r2SCAN predicts that Rb2K2Mn3O5 [P-1] has a highest spin moment of any atom of 4.390 Bohr magnetons.
PBE predicts that CaMnN2 [P63/mmc, hexagonal] (+1.5% biaxial strain parallel to (11-20)) has a highest spin moment of any atom of 2.868 Bohr magnetons, a ΔE vs. the undeformed cell of 5.275 meV/atom and a mean biaxial stress (tension positive) of 5.325 GPa.
r2SCAN gives KFe2F5 [C2/c, monoclinic] a highest spin moment of any atom of 3.720 Bohr magnetons.
LDA gives Cr4OS3Cl4 [Pmm2, orthorhombic] a highest spin moment of any atom of 3.253 Bohr magnetons.
r2SCAN0 predicts that CrF2 [P21/c] has a highest spin moment of any atom of 3.789 Bohr magnetons. Experimentally, it has an ordered moment of 3.96 μB (distorted rutile, for Cr).
PBE+U gives Li14Co2O9 [P-3, trigonal] a highest spin moment of any atom of 2.590 Bohr magnetons.
PBE gives Sc4Ni7Si2 [Pbam, orthorhombic] a highest spin moment of any atom of 0.000 Bohr magnetons.
PBE+U predicts that RbScCoF6 [Imma, orthorhombic] has a highest spin moment of any atom of 2.790 Bohr magnetons.